Within rev-vdW-DF2, the band of the O-H stretch of hydrogen-bonded OH bonded to Si (one mode per cell) at the reacting site before the step O-H* + O-Ru(EtCp)* → (O)2Ru* + EtCpH (earlier: Ru(EtCp)(dmpd) binds at O-H and loses dmpd as Hdmpd; dmpd = 2,4-dimethylpentadienyl) on a-SiO2 terminated by OH at an areal density of 4.1 nm⁻² (1.5 nm² cell) (remark: such values missed their lab check in r2SCAN+rVV10; one small patch, and a learned potential made the glass) is found to have a harmonic wavenumber of 2647 cm-1.